DFT results

(110)-oriented Bi3 Se2 Te2 surface (#12), 8.3 Å film by DFT-PBEsol -> VBM depth below vacuum 4.19 eV
Cl1 Cs5 F4 (#12) by DFT-PBEsol -> ΔHf -2.51 eV/atom